| Compound | Space group | System | Theory | Remark | Result |
|---|---|---|---|---|---|
| Ga4Te2SeS | P3m1 | - | LDA | - | calculated band gap 0.4 eV |
| MgInAlO4 | Imma | -1% uniaxial strain along [001] | GGA-PBEsol | - | calculated smallest direct gap 2.623 eV |
| VCoSi | Amm2, #38 | +3% biaxial strain in the (001) plane, other dimensions held | PET-MAD-S 1.6 (machine-learned potential) | - | energy difference ΔE with respect to the unstrained lattice 30.51 meV atom⁻¹; ⟨σ∥⟩ (tension positive) 13.16 GPa |
| Cd3S2Se | P3m1, #156 | - | GGA-PBE | without LO-TO splitting | highest phonon wavenumber at q = 0 (without LO–TO splitting) 278 cm-1 |
| Cu3Ge | P-6m2 | - | GGA-PBE | - | volume 14 Å3/atom |
| WMoS4 | P-3m1 | +0.5% biaxial strain in the (0001) plane | PBE+D3(BJ) | - | energy difference ΔE with respect to the unstrained lattice 0.680 meV atom⁻¹; ⟨σ∥⟩ (tension positive) 1.449 GPa |
| Co3Ni2Si10 | C2/m, #12 | +1% uniaxial strain along [001] | GGA-PBEsol | - | volume 13 Å3/atom |
| Y6ScGaN8 | C2/m, #12 | - | r²SCAN | - | calculated smallest direct gap 1.011 eV |